Calculated properties

According to rSCAN, NbWB4 [R-3m] (2 + 2 superlattice) has an electronic DOS in a window of about ±0.4 eV centered on the Fermi energy of 0.249 states/eV per atom.
According to rigid-ion Morse (force field), ZnMgO$_2$ [#129] (SL with (m, n) = (2, 2)) has an average volume per atom of 9.3 Å³ per atom.
According to DFT (PBEsol), TaNbMo8 [P4/m] (1 + 1 superlattice) has an average volume per atom of 15.7 Å³ per atom.
At the optB88-vdW level, RuHfSi [#187] shows an average volume per atom of 16.2 Å³ per atom.
At the rVV10 level, an atomically thin sheet of SiP (two monolayers in the same orientation, phosphorus above phosphorus) shows an electron affinity χ of 4.57 eV.
At the PET-MAD-S 1.6 (machine-learned potential) level, TiCu$_4$GeSe$_3$S$_3$ [#8] (SL with (m, n) = (2, 2)) shows a formation enthalpy of -0.57 eV per atom.
According to r2SCAN+rVV10, CuAuPtFe [#119] (remark: doubtful: it includes the strain energy of another functional's geometry) has a formation enthalpy of -0.12 eV per atom.
At the HSE06 hybrid DFT level, CdMg$_3$Ba$_4$ [#229] shows an electronic DOS in a window of about ±0.4 eV centered on the Fermi energy of 0.810 states/eV per atom.
At the SevenNet-0+D3(BJ) (machine-learned potential) level, GaAgSeS [#25] (SL with (m, n) = (1, 1)) shows an average volume per atom of 22.8 Å³ per atom.
At the r2SCANh level, Mg3ZnS2Te2 [Pmm2] shows a calculated bandgap energy of 2.41 eV.
According to WC, InTi$_3$Zr$_3$Hf [#156] (SL with (m, n) = (2, 2)) (remark: doubtful: it includes the strain energy of another functional's geometry) has a formation enthalpy of -0.02 eV per atom.
At the r2SCAN meta-GGA level, SnZrSi$_2$O$_8$ [#82] (SL with (m, n) = (1, 1)) shows an energy at which optical absorption first reaches 10 per micrometre of 4.479 eV, an optical reflectivity at a wavelength of 589 nm of 11.78 %, a n(589 nm) of 2.045, a k (589 nm) of 0.000, a n(193 nm) of 2.317 and a k (193 nm) of 0.504.
According to DFT (PBEsol), CrHfCN [I-4m2] (1 + 1 superlattice) has a formation enthalpy of -0.78 eV per atom.
According to B3LYP, Zn$_2$C [#225] has a median optical transition energy E$_{med}$ of 5.224 eV.
According to r2SCAN meta-GGA, chalcopyrite MgGeSb$_2$ has a hole conductivity effective mass (directional harmonic mean) of 0.123 mₑ.
At the rVV10 level, an atomically thin sheet of MnSeTe (bilayer, parallel stacking, Se over Mn) shows an electronic DOS in a window of about ±0.2 eV centered on the Fermi energy of 0.565 states/eV per atom, a spin polarisation of the electronic states near the Fermi level of 14.01 %, a maximum local spin moment of 3.020 μB and an adhesion energy between the two layers of 0.413 J/m².
At the r2SCAN meta-GGA level, NiLaSiN [#129] shows an electronic DOS in a window of about ±0.4 eV centered on the Fermi energy of 0.434 states/eV per atom.
At the DFT-LDA level, ZrScP$_2$ [#166] shows an electronic DOS in a window of about ±0.4 eV centered on the Fermi energy of 0.376 states/eV per atom.
According to r2SCAN+SOC, InHf$_2$C [#166] (remark: doubtful: it includes the strain energy of another functional's geometry) has a formation enthalpy of -0.82 eV per atom.
According to r2SCAN+rVV10, ZrSeS [#166] (SL with (m, n) = (2, 2)) has an average volume per atom of 24.5 Å³ per atom.
At the HSE06 hybrid DFT level, Cu$_2$Gd [#74] shows an electronic DOS in a window of about ±0.4 eV centered on the Fermi energy of 0.545 states/eV per atom, a spin polarisation of the electronic states near the Fermi level of 14.40 % and a maximum local spin moment of 7.204 μB.
According to DFT (PBEsol), RhIrTi [#10] (SL with (m, n) = (1, 1)) has a calculated bandgap energy of 0.00 eV.
According to WC, Co4LiGaGe2 [P4/mmm] (1 + 1 superlattice) has a formation enthalpy of -0.25 eV per atom.
At the SOGGA level, Co$_8$N [#225] (remark: doubtful: it includes the strain energy of another functional's geometry) shows a formation enthalpy of -0.01 eV per atom.
At the HSE06 hybrid DFT level, Cd$_4$Mg$_2$S$_4$TeSe [#8] shows a calculated bandgap energy of 1.37 eV.
At the HSE06 hybrid DFT level, GaCuZr [#194] shows a formation enthalpy of -0.48 eV per atom.
At the r2SCAN meta-GGA level, Ga$_2$B$_2$P$_3$Sb [#156] shows a calculated bandgap energy of 0.00 eV.
According to PET-MAD-S 1.6 (machine-learned potential), AuPtAg$_4$ [#164] (SL with (m, n) = (1, 1)) has a Hill shear modulus of 34.87 GPa, an aggregate Young's modulus Y (VRH) of 95.08 GPa, a c$_{11}$ of 191.6 GPa, a c$_{12}$ of 96.97 GPa, a c$_{13}$ of 75.91 GPa and a c$_{33}$ of 168.4 GPa.
According to DFT-LDA, ZnAlAu [#123] (SL with (m, n) = (2, 2)) has a calculated bandgap energy of 0.00 eV.
According to MS2, CMo2 [P-3m1] has an electronic DOS in a window of about ±0.4 eV centered on the Fermi energy of 0.535 states/eV per atom.
At the MS-PBEl level, RuB [#187] shows an electronic DOS in a window of about ±0.4 eV centered on the Fermi energy of 0.273 states/eV per atom.
At the SCAN level, ZrNbGa [P4/nmm] shows an average volume per atom of 18.8 Å³ per atom.